Formula & Space group & Method & Remark & net magnetization [μB per atom] \\
\hline
Ti6Fe5In2 & R-3m & r2SCAN & - & 0.27 \\
Cu13O7 & C2/m & r2SCAN+U+rVV10 & the magnetic order is undecided & 0.05 \\
Ti$_{36}$Si$_{17}$BiN$_{18}$ & P$\bar{6}$m2, #187 & r2SCAN & - & 0.00 \\
Pd$_{4}$Cu$_{5}$Au$_{11}$ & C2/m, #12 & r2SCAN & - & 0.00 \\
ZrSn$_{2}$O$_{6}$ & Pbcn, #60 & r2SCAN & - & 0.00 \\
Y$_{2}$AlSiSe$_{4}$ & P$\bar{3}$m1, #164 & HSE06 & - & 0.00 \\
CaZr$_{4}$Al$_{2}$C$_{3}$ & P$\bar{3}$m1, #164 & r2SCAN & - & 0.00 \\
Ti$_{2}$AgC & P6$_{3}$/mmc, #194 & r2SCAN & the magnetic order is undecided & 0.14 \\
K$_{2}$HgB$_{3}$CN$_{2}$ & C2, #5 & r2SCAN+rVV10 & - & 0.00 \\
chromium(III) phosphate (CrPO$_{4}$) & Pnma, #62 & r2SCAN & - & 0.00 \\
Y$_{5}$Ni$_{2}$Au$_{3}$Pb$_{5}$ & Imm2, #44 & r2SCAN & - & 0.00 \\
Sc$_{6}$FePd$_{2}$ & P$\bar{6}$2m, #189 & r2SCAN & - & 0.09 \\
K$_{2}$LaSb$_{4}$O$_{12}$Cl & R$\bar{3}$, #148 & r2SCAN+rVV10 & - & 0.00 \\
gadolinium aluminum garnet (GdAG) & - & r2SCAN+rVV10 & the magnetic order is undecided & 0.00 \\
RbTlMgSnO$_{4}$ & I$\bar{4}$, #82 & HSE06 & - & 0.00 \\
Zn$_{30}$GeTe$_{24}$S$_{5}$ & C2, #5 & HSEsol & the magnetic order is undecided & 0.03 \\
rubidium metatitanate (Rb$_{2}$TiO$_{3}$) & Cmcm, #63 & r2SCAN & - & 0.00 \\
GaSn2Bi & I-42d & r2SCAN+rVV10 & - & 0.00 \\
Ba$_{6}$Zr$_{4}$O$_{13}$ & P4/mmm, #123 & r2SCAN & - & 0.00 \\
RbHf2N3 & I4/mmm & r2SCAN & - & 0.00 \\
Zr$_{5}$CTe$_{3}$ & Cmmm, #65 & PBEsol & - & 0.00 \\
Ag3Au8 & C2/m & r2SCAN & - & 0.00 \\
Cu2Al2Te3Se & P2221 & HSE06 & - & 0.00 \\
CsNaSe & P4/nmm & r2SCAN+rVV10 & - & 0.00 \\